Simulation summary

hydroxylated hexagonal La2O3(0001), with 10.0 OH per nm², MoCl5 adsorbed on a full inhibitor layer of aniline (bound by aniline + OH* → C6H6N* + H2O; 3.3 per nm²), less one molecule per cell,, 1.20 nm² cell, gas at 10 Pa / transition-state theory on optB88-vdW//r2SCAN+rVV10 (remark: not checked against measurements; the adsorbed precursor is ionized, so this holds only at about one per cell; the slab has a lower form; the surface has many forms, and lower ones may exist; with estimated vibrations) / log10 of the equilibrium fractional coverage of the molecular (non-dissociated) precursor state at 400 °C, ignoring its reactions -2.8
bare Mo(110), H2 adsorbed on a full inhibitor layer of HCOOH (bound by HCOOH → CHO2* + ½ H2; 7.2 per nm²), 1.54 nm² cell, gas at 10 Pa / transition-state theory on r2SCAN+rVV10 (remark: this method missed its lab check on layers' densities and losses) / log10 of the equilibrium fractional coverage of the molecular (non-dissociated) precursor state at 250 °C, ignoring its reactions -7.8
amorphous HfO2 with 6.7 OH per nm², (cyclopentadienyl)trimethoxohafnium adsorbed on a full inhibitor layer of aniline (bound by aniline + OH* → C6H6N* + H2O; 4.2 per nm²), less one molecule per cell,, 1.19 nm² cell, gas at 10 Pa / transition-state theory on rev-vdW-DF2//r2SCAN+rVV10 (remark: not checked against measurements; it binds more strongly between the inhibitors; one patch of a glass that a learned potential made; rates may be too high at low temperature; with estimated vibrations) / log10 of the equilibrium fractional coverage of the molecular (non-dissociated) precursor state at 250 °C, ignoring its reactions -7.5
bare (111) face of copper, triisobutylaluminium adsorbed on a full inhibitor layer of aniline (bound by aniline → C6H6N* + ½ H2; 5.4 per nm²), less one molecule per cell,, in-plane cell area 1.48 nm², pressure of the gas 10 Pa / transition-state theory on optB88-vdW//r2SCAN+rVV10 (remark: not checked against measurements; with estimated vibrations) / log10 of the equilibrium fractional coverage of the molecular (non-dissociated) precursor state at 250 °C, ignoring its reactions -7.1
amorphous Al2O3 with 7.2 OH per nm², WOCl4 adsorbed on a full inhibitor layer of (dimethylamino)trimethylsilane (bound by SiMe3(NMe2) + H* → SiC3H9* + C2H7N; 2.7 per nm²), 1.11 nm² cell, gas at 10 Pa / transition-state theory on rev-vdW-DF2//r2SCAN+rVV10 (remark: not checked against measurements; one patch of a glass that a learned potential made; the slab has a lower form; with estimated vibrations) / log10 of the equilibrium fractional coverage of the molecular (non-dissociated) precursor state at 400 °C, ignoring its reactions -9.5
TiN(111) surface with 1 ML of NH at the lattice positions of the next N layer, bis(cyclopentadienyl)ruthenium adsorbed, in-plane cell area 0.93 nm², pressure of the gas 10 Pa / transition-state theory on r2SCAN+rVV10 (remark: not checked against measurements) / log10 of the equilibrium fractional coverage of the molecular (non-dissociated) precursor state at 250 °C, ignoring its reactions -7.1
amorphous WO3 with 4.1 OH per nm² (a model of tungsten's native oxide), carrying the product of O-H* + Ru(acac)2(CO)2 → O-Ru(acac)(CO)2* + Hacac, H2 adsorbed, 1.46 nm² cell, gas at 10 Pa / transition-state theory on ωB97M-V//r2SCAN+rVV10 (remark: not checked against measurements; one patch of a glass that a learned potential made; the precursor's own reaction is doubtful) / log10 of the equilibrium fractional coverage of the molecular (non-dissociated) precursor state at 250 °C, ignoring its reactions -8.2
amorphous SiO2 with 4.1×10¹⁴ OH/cm², tricarbonyl(trimethylenemethane)ruthenium adsorbed on a full inhibitor layer of (dimethylamino)dimethyl(octyl)silane (bound by SiMe2(nOct)(NMe2) + H* → SiC10H23* + C2H7N; 2.8 per nm²), in-plane cell area 1.45 nm², pressure of the gas 10 Pa / transition-state theory on r2SCAN+rVV10 (remark: not checked against measurements; one patch of a glass that a learned potential made; the slab has a lower form; with estimated vibrations) / log10 of the equilibrium fractional coverage of the molecular (non-dissociated) precursor state at 250 °C, ignoring its reactions -7.2
bare Ru(0001), bis(ethylcyclopentadienyl)ruthenium adsorbed on a full inhibitor layer of FC6H4NH2 (bound by FC6H4NH2 → C6H5NF* + ½ H2; 2.5 per nm²), 1.57 nm² cell, gas at 10 Pa / transition-state theory on rev-vdW-DF2//r2SCAN+rVV10 (remark: not checked against measurements; with estimated vibrations) / log10 of the equilibrium fractional coverage of the molecular (non-dissociated) precursor state at 250 °C, ignoring its reactions -8.0
amorphous MoO3 with 4.1 OH per nm² (a model of molybdenum's native oxide), carrying the product of Mo(MeCp)(CO)2(NO) → Mo(MeCp)(CO)(NO)* + CO, H2 adsorbed, in-plane cell area 1.46 nm², pressure of the gas 10 Pa / transition-state theory on r2SCAN+rVV10 (remark: not checked against measurements; one patch of a glass that a learned potential made; the precursor's own reaction is doubtful) / log10 of the equilibrium fractional coverage of the molecular (non-dissociated) precursor state at 250 °C, ignoring its reactions -7.9
O-precovered W(110) (θ = 0.5 ML, threefold hollows, 2×1 structure), HfCl4 adsorbed on a full inhibitor layer of aniline (bound by aniline → C6H6N* + ½ H2; 3.5 per nm²), in-plane cell area 1.70 nm², pressure of the gas 10 Pa / transition-state theory on rev-vdW-DF2//r2SCAN+rVV10 (remark: not checked against measurements; with estimated vibrations) / log10 of the equilibrium fractional coverage of the molecular (non-dissociated) precursor state at 250 °C, ignoring its reactions -10.3
Cu2O(100) with 5.6 bridging OH per nm² (a model of copper's native oxide), H2O adsorbed on a full inhibitor layer of ethanol (bound by EtOH + OH* → C2H5O* + H2O; 5.6 per nm²), 1.43 nm² cell, gas at 10 Pa / transition-state theory on rev-vdW-DF2//r2SCAN+rVV10 (remark: r2SCAN+rVV10 missed its lab check on layers' densities and losses) / log10 of the equilibrium fractional coverage of the molecular (non-dissociated) precursor state at 250 °C, ignoring its reactions -10.8